[r2SCAN on HSE06 geometries] wurtzite ZnO (P63mc), Cu on Zn's site next to interstitial H, charge +1, spin 1/2, about Cs symmetry, nucleus: Zn with 4 O at 1.96 to 2.02 Å, 3.04 Å from the atom with the most spin, mean of 2 alike (remark: the isotropic part lacks core polarization): isotropic ⁶⁷Zn hyperfine coupling a = -3.34 MHz, axial ⁶⁷Zn hyperfine coupling b (A∥ = a + 2b) = -0.41 MHz